Task: estimate the RPBE-D3//r²SCAN+rVV10 result for AlMe3 adsorbed on fluorinated β-Ga2O3(010), with 2.9 terminal F and 8.7 bridging F per nm² (intact molecule, surface coverage 0.73 nm^-2) (remark: not checked against measurements; partly dissociated, with a bond stretched by over 18%; counts from the monomer, though the vapour can be largely dimers; the surface is metastable, as it has a lower form; at best metastable, as a reacted form is lower in r2SCAN+rVV10).
Answer: adsorbate binding energy E_b (more negative = stronger binding) -1.66 eV

Q: What does r²SCAN+rVV10//rev-vdW-DF2 give for CH₃ adsorbed on the Al-terminated Al₃Ti(110) surface (remark: the same calculation in rev-vdW-DF2 missed its lab check)?
A: The adsorption energy ΔE_ads (exothermic negative) is -1.76 eV and the formation energy relative to CH₄(g) and H₂(g) is 0.59 eV.

Task: estimate the RPA@PBEsol//r²SCAN+rVV10 result for hydroxylated rutile SnO₂(110) with 4.7 terminal OH and 4.7 bridging OH per nm², with HfCl₄ adsorbed (intact molecule, surface coverage 0.78 nm^-2) (remark: not checked against measurements; depends on the slab's thickness).
Answer: adsorbate binding energy E_b (more negative = stronger binding) -1.73 eV

Q: What does rev-vdW-DF2//r²SCAN+rVV10 give for AlEt3 adsorbed on Ge(100)-(2×1), with one H on each dimer atom (intact molecule, surface coverage 0.78 nm^-2) (remark: not checked against measurements; counts from the monomer, though the vapour can be largely dimers)?
A: The adsorbate binding energy E_b (more negative = stronger binding) is -0.68 eV.